formula, symmetry, system, functional, result
cubic perovskite CsCdF3, Pm-3m, -1% biaxial strain in the (001) plane, SevenNet-0 (machine-learned potential), energy relative to the unstrained structure 1.240 meV per atom; half-trace of the in-plane stress tensor (compression negative) -1.054 GPa
Ga2PAs, Cmm2, -2% uniaxial strain along [100], DFT-PBEsol, length of lattice vector a 7.688 angstrom; cell length b 15.69 angstrom; unit cell dimension c 5.592 angstrom; crystal density 4.831 g/cm3; nearest-neighbor distance averaged over all atoms 2.373 angstrom; shortest As–neighbor distance in the first coordination shell 2.411 angstrom
Ruddlesden-Popper Ba2O4Sn, -, +3% biaxial strain in the (110) plane, MACE-MPA-0 (machine-learned potential), energy relative to the unstrained structure 17.03 meV per atom; half-trace of the in-plane stress tensor (compression negative) 4.928 GPa
Al3As2P, "P3m1, trigonal", -, LDA (VWN), hole conductivity effective mass (directional harmonic mean) 0.261 m₀